(1 0 4)-oriented ordered W0.625Mo0.375 surface (P4/mmm) by the study of adsorption in HSE06 (starting from r2SCAN's structures) → E_ads of CO (HSE06) -2.172 eV
BeP2Pb (I-42d) by r2SCAN+rVV10 → formation enthalpy -0.1 eV/atom
N2ScTa (P63/mmc) by HSE06 hybrid DFT → theoretical minimum vertical gap between the valence and conduction bands 0.33 eV, theoretical Eg^SOC 0.16 eV
(4 1 1)-oriented Ca5Pt3 surface (I4/mcm) by r2SCAN+rVV10 → E_vac − EF 3.0 eV
BMg3N3 (P63/mmc), As at an interstitial site (As_i) by r2SCAN, against HSE06's band edges → depth of the donor charge transition level from the CBM 1.03 eV, defect acceptor level above the valence band edge 1.51 eV, deepest defect level measured from the nearest band edge 1.05 eV
CsLaZnS3 (Cmcm) by r2SCAN+rVV10, without spin-orbit coupling, over all directions → electron effective mass m* 0.74 mₑ
Na2SbTl (Fm-3m) by G₀W₀@r2SCAN (with r2SCAN's spin-orbit coupling added) → theoretical G0W0+SOC direct band gap 0.43 eV, theoretical energy difference between the lowest direct and fundamental quasiparticle gaps (G₀W₀ including spin–orbit coupling) 0.05 eV
Na2HgSiSe4 (I-42m) by r2SCAN+rVV10 → net magnetic moment μ 0.0 μB/atom